Calculated properties

Sr2RuN2 in I4/mmm / DFT-r2SCAN / nearest neighbours (Ru–N): 1.82 Å / nearest neighbours (Sr–N): 2.70 Å
Na4CeNp3N8 in R-3m / DFT-r2SCAN / nearest neighbours (Np–N): 2.22 Å / nearest neighbours (Ce–N): 2.36 Å / nearest neighbours (Na–N): 2.61 Å
RbNa2MnCl6 in P1 / r2SCAN+U+rVV10 / nearest neighbours (Mn–Cl): 2.32 Å / nearest neighbours (Na–Cl): 2.63 Å / nearest neighbours (Rb–Cl): 3.08 Å
MgTi3O6 in R-3 / r2SCAN+U / nearest neighbours (Ti–O): 1.97 Å / nearest neighbours (Mg–O): 2.09 Å
Co4Ni15Zn in P4/mmm / DFT-r2SCAN / nearest neighbours (Co–Ni): 2.44 Å / nearest neighbours (Ni–Zn): 2.47 Å
La2Ru2Si in C2/c / DFT-r2SCAN / nearest neighbours (Ru–Si): 2.46 Å / nearest neighbours (La–Ru): 2.67 Å
Cr9Ru4 in R-3m / DFT-r2SCAN / nearest neighbours (Cr–Cr): 2.30 Å / nearest neighbours (Ru–Ru): 2.39 Å / nearest neighbours (Cr–Ru): 2.60 Å
Ac2ZnRhO6 in P21/c / DFT-r2SCAN / nearest neighbours (Rh–O): 1.98 Å / nearest neighbours (Zn–O): 2.07 Å / nearest neighbours (Ac–O): 2.51 Å
Ag2HfF6 in P42/mnm / DFT-r2SCAN / nearest neighbours (Hf–F): 2.00 Å / nearest neighbours (Ag–F): 2.39 Å
NaLi2PuCl6 in R3 / r2SCAN+U / nearest neighbours (Li–Cl): 2.49 Å / nearest neighbours (Pu–Cl): 2.73 Å / nearest neighbours (Na–Cl): 2.76 Å
VNi4Rh2 in P1 / DFT-r2SCAN / nearest neighbours (Ni–Ni): 2.46 Å / nearest neighbours (V–Rh): 2.48 Å / nearest neighbours (Ni–Rh): 2.49 Å
Sc6MgIn5 in Immm / DFT-r2SCAN / nearest neighbours (Sc–In): 2.99 Å / nearest neighbours (Sc–Mg): 3.10 Å
La2AgZn3In4 in P-4m2 / DFT-r2SCAN / nearest neighbours (Zn–In): 2.58 Å / nearest neighbours (Ag–In): 2.72 Å / nearest neighbours (La–Zn): 3.46 Å
Mg3Cr3O8 in R-3m / r2SCAN+U / nearest neighbours (Cr–O): 1.96 Å / nearest neighbours (Mg–O): 1.96 Å
YCo2Ni in R-3m / DFT-r2SCAN / nearest neighbours (Co–Co): 2.44 Å / nearest neighbours (Co–Ni): 2.46 Å / nearest neighbours (Y–Ni): 2.82 Å / nearest neighbours (Y–Co): 2.86 Å
C18H10BrFNNiS10 in P1 / r2SCAN+rVV10 / nearest neighbours (H–C): 1.08 Å / nearest neighbours (N–C): 1.34 Å / nearest neighbours (C–F): 1.35 Å / nearest neighbours (C–C): 1.37 Å / nearest neighbours (C–S): 1.65 Å / nearest neighbours (C–Br): 1.89 Å
Na6H5F in C2/m / DFT-r2SCAN / nearest neighbours (Na–F): 2.33 Å / nearest neighbours (Na–H): 2.37 Å
Rb2TeI2Br4 in I4/m / r2SCAN+rVV10 / nearest neighbours (Te–Br): 2.72 Å / nearest neighbours (Te–I): 2.94 Å / nearest neighbours (Rb–Br): 3.58 Å
CuIn2 in Fm-3m / DFT-r2SCAN / nearest neighbours (Cu–In): 2.73 Å
NbVPt14 in P4/mmm / DFT-r2SCAN / nearest neighbours (V–Pt): 2.73 Å / nearest neighbours (Pt–Pt): 2.74 Å / nearest neighbours (Nb–Pt): 2.75 Å
KGaGeTe3 in Cmcm / r2SCAN+rVV10 / nearest neighbours (Ga–Te): 2.58 Å / nearest neighbours (Ge–Te): 2.96 Å / nearest neighbours (K–Te): 3.59 Å
Rb2Se in Pnma / r2SCAN+rVV10 / nearest neighbours (Rb–Se): 3.33 Å
HfMnRh2 in Fm-3m / DFT-r2SCAN / nearest neighbours (Hf–Rh): 2.73 Å / nearest neighbours (Mn–Rh): 2.73 Å
Mn4Ir2GaSi in P-4m2 / DFT-r2SCAN / nearest neighbours (Ir–Si): 2.60 Å / nearest neighbours (Mn–Ir): 2.60 Å / nearest neighbours (Mn–Mn): 2.63 Å / nearest neighbours (Mn–Ga): 2.66 Å